Simulation summary

shorted metal-ferroelectric-metal structure of Pca2_1 Hf0.5Zr0.5O2(001) with V-terminated VN(111) as top and bottom electrodes, tFE = 8 cation layers, ordered cations, B1-VN strained to the FE lattice, abrupt monodomain model, P vs. cubic fluorite / spin-polarized r²SCAN+rVV10 on geometries relaxed without spin (remark: the same calculation in r2SCAN+rVV10 missed its lab check; includes any change in the interface's bonding) / ΔΦB for electrons (P away from electrode − P toward electrode): -0.50 eV
ScAl intermetallic (No. 221), vacancy-mediated migration of osmium, starting pair Os_Sc–V_Sc, lowest pair with Os at Al's site, elemental or spontaneous-vacancy rich limits, no competing compounds / optB86b-vdW on r²SCAN geometries (remark: the same calculation in r2SCAN missed its lab check; diffusion in real samples may be far faster) / Sc-rich activation energy for diffusion via equilibrium vacancies: 2.29 eV / Al-rich activation energy for diffusion via equilibrium vacancies: 1.33 eV